Computed values

compound  system  method  remark  result
bare Cu(111)  reaction CoCp(CO)2 → Co(C5H5)(CO)* + CO* (CoCp(CO)2 = dicarbonyl(cyclopentadienyl)cobalt) at a full inhibitor layer of aniline (bound by aniline → C6H6N* + ½ H2; 5.4 per nm²), less one molecule per cell,, 1.48 nm² cell, gas at 10 Pa  transition-state theory on r²SCAN+rVV10  not checked against measurements; from a constrained structure, not a true saddle; the product can fall back, so it assumes a further step that takes 1 s; the top may be a constrained point on the way into the layer; with estimated vibrations  log10 of the site-normalized net reaction rate in s⁻¹ at 150 °C, with competing channels neglected -27.5; log10 of the site-normalized net reaction rate in s⁻¹ at 250 °C, with competing channels neglected -24.8; log10 of the site-normalized net reaction rate in s⁻¹ at 350 °C, with competing channels neglected -22.9
m-HfO2(-111) with surface chlorine in both bridging (6.9 nm⁻²) and terminal (2.3 nm⁻²) positions  reaction Cl* + Hf(MeCp)2Me(OMe) → OMe* + Hf(MeCp)2MeCl (Hf(MeCp)2Me(OMe) = methoxo(methyl)bis(methylcyclopentadienyl)hafnium), 1.31 nm² periodic slab, gas held at 10 Pa  transition-state theory on ωB97M-V//r²SCAN+rVV10  r2SCAN+rVV10 missed its lab check on sticking probabilities; includes the strain of a crowded layer; with estimated vibrations  log10 of the site-normalized net reaction rate in s⁻¹ at 150 °C, with competing channels neglected -16.9; log10 of the site-normalized net reaction rate in s⁻¹ at 250 °C, with competing channels neglected -14.5; log10 of the site-normalized net reaction rate in s⁻¹ at 350 °C, with competing channels neglected -12.8; log10 of the site-normalized net reaction rate in s⁻¹ at 450 °C, with competing channels neglected -11.6
bare TiN(100) slab  reaction Mo(CO)6 → Mo(CO)5* + CO* at a full inhibitor layer of hexafluoroacetylacetone (enol) (bound by Hhfac → C5HO2F6* + ½ H2; 2.8 per nm²), 1.78 nm² periodic slab, gas held at 10 Pa  transition-state theory on optB88-vdW//r²SCAN+rVV10  not checked against measurements; from a constrained structure, not a true saddle; its electronic state is in doubt; the final products' energy is unknown; with estimated vibrations  log10 of the site-normalized net reaction rate in s⁻¹ at 150 °C, with competing channels neglected -56.0; log10 of the site-normalized net reaction rate in s⁻¹ at 250 °C, with competing channels neglected -45.7; log10 of the site-normalized net reaction rate in s⁻¹ at 350 °C, with competing channels neglected -38.7
SiC (4H polytype, (0001) surface, one OH bound to each top Si)  reaction O-H* + Hf(OtBu)4 → O-Hf(OtBu)3* + tBuOH (Hf(OtBu)4 = tetrakis(tert-butoxo)hafnium), 1.80 nm² periodic slab, gas held at 10 Pa  transition-state theory on rev-vdW-DF2//r²SCAN+rVV10  this method missed its lab check on sticking probabilities; on the hexagonally stacked one of this polytype's two terraces  log10 of the site-normalized net reaction rate in s⁻¹ at 150 °C, with competing channels neglected -6.8; log10 of the site-normalized net reaction rate in s⁻¹ at 250 °C, with competing channels neglected -6.9; log10 of the site-normalized net reaction rate in s⁻¹ at 350 °C, with competing channels neglected -6.9; log10 of the site-normalized net reaction rate in s⁻¹ at 450 °C, with competing channels neglected -6.9
a-SiO2 with a surface OH coverage of 4.1 per nm²  reaction [C6H5O3P]H* + HfCl4 → [C6H5O3P]HfCl3* + HCl at a full inhibitor layer of phenylphosphonic acid (bound by PhPO3H2 + OH* → PC6H6O3* + H2O; 3.4 per nm²), 1.45 nm² periodic slab, gas held at 10 Pa  transition-state theory on r²SCAN+rVV10  not checked against measurements; a chelated product may be lower; no saddle was found; one patch of a glass that a learned potential made; the products lie above the transition state; the slab has a lower form; with estimated vibrations  log10 of the site-normalized net reaction rate in s⁻¹ at 350 °C, with competing channels neglected 1.0
Ru(0001) surface covered by disordered RuO2 with 3.8 OH/nm² (Ru native-oxide model)  reaction Ta(NMe2)5 → C10H29N5Ta* + H* (by C-H scission; Ta(NMe2)5 = pentakis(dimethylamido)tantalum), 1.57 nm² periodic slab, gas held at 10 Pa  transition-state theory on optB88-vdW//r²SCAN+rVV10  r2SCAN+rVV10 missed its lab check on sticking probabilities; its electronic state is in doubt; one patch of a glass that a learned potential made; other bonds change too; the product can fall back, so it assumes a further step that takes 1 s; with estimated vibrations  log10 of the site-normalized net reaction rate in s⁻¹ at 150 °C, with competing channels neglected -9.6; log10 of the site-normalized net reaction rate in s⁻¹ at 250 °C, with competing channels neglected -7.7; log10 of the site-normalized net reaction rate in s⁻¹ at 350 °C, with competing channels neglected -6.5; log10 of the site-normalized net reaction rate in s⁻¹ at 450 °C, with competing channels neglected -6.7
hydroxylated h-La2O3(0001) with 10.0 OH nm⁻²  reaction MoCl5 → MoCl4* + Cl* at a full inhibitor layer of aniline (bound by aniline + OH* → C6H6N* + H2O; 3.3 per nm²), 1.20 nm² periodic slab, gas held at 10 Pa  transition-state theory on optB88-vdW//r²SCAN+rVV10  not checked against measurements; a higher saddle may lie on the way; a surface atom is drawn up, over an unknown barrier; an unconfirmed saddle; other bonds change too; the adsorbed precursor is ionized, so this holds only at about one per cell; the inhibitors move aside, over an unknown barrier; the product can fall back, so it assumes a further step that takes 1 s; the slab has a lower form; the surface has many forms, and lower ones may exist; with estimated vibrations  log10 of the site-normalized net reaction rate in s⁻¹ at 250 °C, with competing channels neglected -6.8; log10 of the site-normalized net reaction rate in s⁻¹ at 400 °C, with competing channels neglected -8.4; log10 of the site-normalized net reaction rate in s⁻¹ at 550 °C, with competing channels neglected -9.3
clean (0001) surface of ruthenium  reaction [C6H5S]* + Ru(EtCp)2 → EtCp* + [C6H5S]Ru(EtCp)* (Ru(EtCp)2 = bis(ethylcyclopentadienyl)ruthenium) at a full inhibitor layer of benzenethiol (bound by PhSH → C6H5S* + ½ H2; 1.9 per nm²), 1.57 nm² periodic slab, gas held at 10 Pa  transition-state theory on r²SCAN+rVV10  not checked against measurements; from a constrained structure, not a true saddle; the final products' energy is unknown; with estimated vibrations  log10 of the site-normalized net reaction rate in s⁻¹ at 150 °C, with competing channels neglected -34.5; log10 of the site-normalized net reaction rate in s⁻¹ at 250 °C, with competing channels neglected -28.2; log10 of the site-normalized net reaction rate in s⁻¹ at 350 °C, with competing channels neglected -23.9
clean (110) surface of tungsten  reaction Hf(NMe2)4 → Hf(NMe2)3* + NMe2* (Hf(NMe2)4 = tetrakis(dimethylamido)hafnium) at a full inhibitor layer of 1-hexene (bound by BuCHCH2 → C6H11* + ½ H2; 3.4 per nm²), less one molecule per cell,, 1.48 nm² periodic slab, gas held at 10 Pa  transition-state theory on r²SCAN+rVV10  not checked against measurements; the product can fall back, so it assumes a further step that takes 1 s; with estimated vibrations  log10 of the site-normalized net reaction rate in s⁻¹ at 150 °C, with competing channels neglected -28.0; log10 of the site-normalized net reaction rate in s⁻¹ at 250 °C, with competing channels neglected -26.5; log10 of the site-normalized net reaction rate in s⁻¹ at 350 °C, with competing channels neglected -25.3
clean (111) surface of platinum  reaction HfCl4 → HfCl3* + Cl* at a full inhibitor layer of pyridine (bound by pyridine → C5H4N* + ½ H2; 4.2 per nm²), 1.67 nm² periodic slab, gas held at 10 Pa  transition-state theory on optB88-vdW//r²SCAN+rVV10  not checked against measurements; the inhibitors move aside, over an unknown barrier; the product can fall back, so it assumes a further step that takes 1 s; with estimated vibrations  log10 of the site-normalized net reaction rate in s⁻¹ at 150 °C, with competing channels neglected -28.0; log10 of the site-normalized net reaction rate in s⁻¹ at 250 °C, with competing channels neglected -25.0; log10 of the site-normalized net reaction rate in s⁻¹ at 350 °C, with competing channels neglected -22.9
a-Al2O3 surface covered with fluorine at 7.2 atoms/nm²  reaction Hf(NEtMe)4 → Hf(NEtMe)3* + NEtMe* (Hf(NEtMe)4 = tetrakis(ethylmethylamido)hafnium), 2.22 nm² periodic slab, gas held at 10 Pa  transition-state theory on rev-vdW-DF2//r²SCAN+rVV10  this method missed its lab check on sticking probabilities; includes a rearrangement of the surface; one patch of a glass that a learned potential made; the slab has a lower form  log10 of the site-normalized net reaction rate in s⁻¹ at 150 °C, with competing channels neglected 2.8; log10 of the site-normalized net reaction rate in s⁻¹ at 250 °C, with competing channels neglected 4.0; log10 of the site-normalized net reaction rate in s⁻¹ at 350 °C, with competing channels neglected 4.0; log10 of the site-normalized net reaction rate in s⁻¹ at 450 °C, with competing channels neglected 3.4
amorphous MoO3 with 4.1 OH per nm² (a model of molybdenum's native oxide)  reaction C4H12NOSi* + H2 → C4H13NOSi + H* at a full inhibitor layer of bis(dimethylamino)dimethylsilane (bound by SiMe2(NMe2)2 + H* → SiC4H12N* + C2H7N; 2.0 per nm²), 1.46 nm² cell, gas at 10 Pa  transition-state theory on r²SCAN+rVV10  this method missed its lab check on layers' densities and losses; one patch of a glass that a learned potential made; with estimated vibrations  log10 of the site-normalized net reaction rate in s⁻¹ at 150 °C, with competing channels neglected -18.8; log10 of the site-normalized net reaction rate in s⁻¹ at 250 °C, with competing channels neglected -14.4; log10 of the site-normalized net reaction rate in s⁻¹ at 350 °C, with competing channels neglected -11.5; log10 of the site-normalized net reaction rate in s⁻¹ at 450 °C, with competing channels neglected -9.3
model of the native oxide film on cobalt, wurtzite CoO(0001) with bridging OH at a surface density of 5.7 nm⁻²  reaction Ru(tmm)(CO)3 → Ru(tmm)(CO)2* + CO (Ru(tmm)(CO)3 = tricarbonyl(trimethylenemethane)ruthenium) at a full inhibitor layer of (dimethylamino)trimethylsilane (bound by SiMe3(NMe2) + H* → SiC3H9* + C2H7N; 2.8 per nm²), less one molecule per cell,, 1.40 nm² periodic slab, gas held at 10 Pa  transition-state theory on rev-vdW-DF2//r²SCAN+rVV10  not checked against measurements; this method nearly closes the oxide's gap; with estimated vibrations  log10 of the site-normalized net reaction rate in s⁻¹ at 150 °C, with competing channels neglected -15.2; log10 of the site-normalized net reaction rate in s⁻¹ at 250 °C, with competing channels neglected -12.4; log10 of the site-normalized net reaction rate in s⁻¹ at 350 °C, with competing channels neglected -10.5
Cu2O(100) with 5.6 μ-OH per square nanometre (modelling native copper oxide) carrying the O-WCl4* from O-H* + WCl5 → O-WCl4* + HCl  reaction WCl4* + H2 → WHCl3* + HCl, 1.43 nm² periodic slab, gas held at 10 Pa  transition-state theory on r²SCAN+rVV10  not checked against measurements  log10 of the site-normalized net reaction rate in s⁻¹ at 150 °C, with competing channels neglected -9.8; log10 of the site-normalized net reaction rate in s⁻¹ at 250 °C, with competing channels neglected -6.9; log10 of the site-normalized net reaction rate in s⁻¹ at 350 °C, with competing channels neglected -5.0; log10 of the site-normalized net reaction rate in s⁻¹ at 450 °C, with competing channels neglected -3.7
clean (111) surface of rhodium  reaction Hf(NMe2)4 → C8H23HfN4* + H* (by C-H scission; Hf(NMe2)4 = tetrakis(dimethylamido)hafnium) at a full inhibitor layer of aniline (bound by aniline → C6H6N* + ½ H2; 3.0 per nm²), 0.99 nm² periodic slab, gas held at 10 Pa  transition-state theory on r²SCAN+rVV10  not checked against measurements; a product has no bond to the surface, and might desorb; assumes that the H is carried off; r2SCAN+rVV10's magnetism here may be an artefact; with estimated vibrations  log10 of the site-normalized net reaction rate in s⁻¹ at 150 °C, with competing channels neglected -5.2; log10 of the site-normalized net reaction rate in s⁻¹ at 250 °C, with competing channels neglected -5.5; log10 of the site-normalized net reaction rate in s⁻¹ at 350 °C, with competing channels neglected -5.7
Si0.5Ge0.5(100)-(2×1) slab with one H adsorbed on each atom of the surface dimers  reaction Ge-H* + B2H6 → Ge-B2H5* + H2, 1.22 nm² periodic slab, gas held at 10 Pa  transition-state theory on HSE06-D3(BJ)//r²SCAN+rVV10  r2SCAN+rVV10 missed its lab check on sticking probabilities; one random arrangement of the alloy; other bonds change too  log10 of the site-normalized net reaction rate in s⁻¹ at 150 °C, with competing channels neglected -9.8; log10 of the site-normalized net reaction rate in s⁻¹ at 250 °C, with competing channels neglected -7.6; log10 of the site-normalized net reaction rate in s⁻¹ at 350 °C, with competing channels neglected -6.0; log10 of the site-normalized net reaction rate in s⁻¹ at 450 °C, with competing channels neglected -4.8